Simulation summary

| formula | space group | case | functional | remark | result |
|---|---|---|---|---|---|
| HfZrTi2N4 | P4/mmm | Mo substituting for Ti, 1 in 8 | HSE12s | - | electronic density of states near the Fermi level (within about 0.4 eV) 0.348 states/eV per atom |
| LaPdAgSn2(100) surface | P4/nmm, #129 | 9.1 Å film | r2SCAN+SOC | - | work function 4.10 eV |
| V9Cu(010) surface | Cmmm, #65 | 4.0 Å film | DFT-r2SCAN | - | mean NN distance 2.336 Å; distance between the top and bottom atomic planes of the slab 1.880 Å; minimum atomic pair distance r_min 2.289 Å |
| MgLaNS | Pmc21, #26 | - | DFT-r2SCAN | - | mean atomic volume 19.8 Å³ per atom |
| Zr2NbPd(110) surface | P4/mmm, #123 | 4.7 Å film | HISS | doubtful | electronic density of states near the Fermi level (within about 0.2 eV) 0.864 states/eV per atom |
| Ru2AuAl3 | P4/mmm, #123 | - | r2SCAN+SOC | - | electronic density of states near the Fermi level (within about 0.2 eV) 0.215 states/eV per atom |
| Ni3Sb(100) surface | I4/mmm, #139 | 9.2 Å film | DFT (LDA) | doubtful: it includes the strain energy of another functional's geometry | specific surface energy 2.15 J/m^2 |
| HfCo2B2(100) surface | I4/mmm, #139 | 6.8 Å film | mBEEF | - | work function 4.62 eV |
| In3GaS4Te2 | Cm, #8 | neutral indium-site vacancy (VIn) (site 3 of 3), 30-atom cell | AM05 | - | electronic density of states near the Fermi level (within about 0.4 eV) 0.185 states/eV per atom |
| FrGaS2 | C2/c, #15 | - | PET-MAD-S 1.6 (machine-learned potential) | - | enthalpy of formation -1.23 eV/atom |
| La4SbSe3 | I4/mmm, #139 | lead-on-antimony substitution (PbSb), 1 in 5 | DFT-r2SCAN | - | lattice parameter along the a axis 6.245 Å; cell length c 12.46 Å; mean distance between the dopant and its 6 nearest neighbours 3.146 Å; atomic volume change ΔΩ/Ω0 0.310 % |
| TiWNi2Si2 | P21/m, #11 | copper-on-nickel substitution (CuNi) (site 2 of 2), 1 in 8 | DFT-HSE06 | - | substitution energy 1.06 eV |
| CsRb2CdF5 | Immm, #71 | - | DFT-PBEsol | doubtful | hole effective mass (harmonic mean over directions) 1.947 m_e |
| ScPt2Si(010) surface | Cmcm, #63 | 9.8 Å film | DFT-PBEsol | - | specific surface energy 2.03 J/m^2 |
| half-Heusler HfRuSb | - | neutral antisite hafnium on the antimony sublattice (HfSb), 24-atom cell, from the pure elements | PET-OMat-S (machine-learned potential) | - | formation energy E_f 0.34 eV |
| Au2Zn3 | Fdd2 | (100) surface, 6.9 Å film | DFT-PBEsol | - | work function 4.73 eV |
| BaTiSn2O6 | P4mm, #99 | - | DD-r2SCANH | - | calculated bandgap energy 2.81 eV |
| TiPtS2Se2 | Pm | - | r2SCAN+rVV10 | - | lattice parameter along the a axis 5.886 Å; lattice parameter b 3.547 Å; cell length c 5.922 Å |
| Ta6Nb2CN3 | P2/m, #10 | tungsten-on-niobium substitution (WNb), 1 in 4 | DFT-r2SCAN | - | electronic density of states near the Fermi level (within about 0.4 eV) 0.401 states/eV per atom |
| PtBiSe | Pmn21, #31 | - | DFT (LDA) | doubtful: the average over energy may be far from the value at the Fermi level itself, and can even change the other way | electronic density of states near the Fermi level (within about 0.4 eV) 0.451 states/eV per atom |
| ScPt2Si2 | P4/nmm, #129 | titanium-on-scandium substitution (TiSc), 1 in 8 | r2SCAN+SOC | doubtful: it includes the strain energy of another functional's geometry | substitution energy 1.32 eV |
| AgAl5 | P4/mmm | neutral H interstitial, 24-atom cell | DFT-r2SCAN | doubtful | electronic density of states near the Fermi level (within about 0.4 eV) 0.318 states/eV per atom |
| Ba2CuF6 | Cmce, #64 | - | DFT-r2SCAN | - | enthalpy of formation -3.45 eV/atom |
| Cs4BeAs2 | R-3m, #166 | - | DFT-r2SCAN | - | c33 32.09 GPa; c44 4.39 GPa; Hill-averaged Poisson ratio 0.308; longitudinal acoustic velocity (polycrystalline average) 2.417 km s⁻¹; transverse sound velocity vt of the polycrystalline aggregate 1.272 km s⁻¹; Debye characteristic temperature from elastic data 120.5 K |